Calculated properties

compound	space group	system	theory	remark	result
(101) tetragonal Sr₄Ca₃ surface	I4/mmm	9.1 Å film	optB88-vdW	doubtful: it includes the strain energy of another functional's geometry	E_surf 0.46 J m-2
orthorhombic MnNiGe	Pnma	neutral Mn vacancy, 24-atom cell, from the pure elements	HSE06 hybrid DFT	doubtful: it includes the strain energy of another functional's geometry	formation energy E_f 1.23 eV